Computed values

With SOGGA, we obtain for In6Al3GaP10 (space group Pm) a formation energy of -0.2 eV/atom.
Calculations on Hf3PtCu2Zn3 (space group P-62m) with PET-MAD-S 1.6 (machine-learned potential) (remark: doubtful: it relaxed to a cell whose proportions differ from the given one's by over 8%) yield a formation energy of -0.4 eV/atom.
Calculations on Nb4Ir5 (space group I4/mmm) with LDA (remark: doubtful: it includes the strain energy of another functional's geometry) yield a formation energy of -0.5 eV/atom.
Calculations on Nb4Co3Ni5 (space group Amm2) with r²SCAN (remark: doubtful: it includes the strain energy of another functional's geometry) yield a formation energy of -0.1 eV/atom.
Calculations on Sr3Ta2TiO9 (space group P-3m1) with GGA-PBEsol yield a formation energy of -3.1 eV/atom.
Calculations on YPd2Ge2 (space group I4/mmm) with rev-vdW-DF2 (remark: doubtful: it includes the strain energy of another functional's geometry) yield a formation energy of -0.8 eV/atom.
With PBEsol+D3, we obtain for ZnHg2Te3 (space group Cmc21) (remark: doubtful: it includes the strain energy of another functional's geometry) a formation energy of -0.1 eV/atom.
With MACE-MPA-0 (machine-learned potential), we obtain for Ba2Hf3O8 (space group C2/m) a formation energy of -3.5 eV/atom.
With HSE06, we obtain for Lu3ScC2F4 (space group Cm) a formation energy of -2.6 eV/atom.
Calculations on VCuAl (space group P4/nmm) with SCAN+rVV10 (remark: doubtful: it includes the strain energy of another functional's geometry) yield a formation energy of -0.3 eV/atom.
With PET-MAD-S 1.6 (machine-learned potential), we obtain for Ba4Ca5Se3Te6 (space group C2) a formation energy of -2.1 eV/atom.
Calculations on LiNbSO (space group C2/m) with HSE06 (remark: doubtful: it includes the strain energy of another functional's geometry) yield a formation energy of -1.8 eV/atom.
With GGA-PBEsol, we obtain for Pd6Ga6Al2Cd (space group R-3) a formation energy of -0.6 eV/atom.
With GGA-PBEsol, we obtain for Cu2HgSiS3Se (space group Cm) a formation energy of -0.4 eV/atom.
Calculations on PbFe2HfO6 (space group Amm2) with r²SCAN+rVV10 (remark: not the ground state; doubtful: it relaxed to a cell whose proportions differ from the given one's by over 8%) yield a formation energy of -2.0 eV/atom.
Calculations on PbSn3Te4 (space group Cmmm) with LDA yield a formation energy of -0.3 eV/atom.
With GGA-PBEsol, we obtain for SrCuZn2Ga (space group Imm2) a formation energy of -0.2 eV/atom.
Calculations on Zr6GeBi2 (space group P-62m) with PET-OMat-S (machine-learned potential) yield a formation energy of -0.5 eV/atom.
Calculations on BiSbSSe2 (space group P2/m) with r²SCAN+D3(BJ)-ATM+SOC yield a formation energy of -0.3 eV/atom.
With vdW-DF3-opt1, we obtain for Pb4Sn4S2Te3Se3 (space group P2/m) a formation energy of -0.5 eV/atom.
With mBEEF, we obtain for Rb2WClI5 (space group I4mm) a formation energy of -0.9 eV/atom.
Calculations on Pb2SnS3 (space group Imm2) with PET-OMat-S (machine-learned potential) yield a formation energy of -0.5 eV/atom.
Calculations on Mo3AsP2 (space group R32) with RPA@r²SCAN yield a formation energy of -0.5 eV/atom.
Calculations on Cd2Pt2SiGe (space group Pmc21) with HSE06 (remark: doubtful: it includes the strain energy of another functional's geometry) yield a formation energy of -0.4 eV/atom.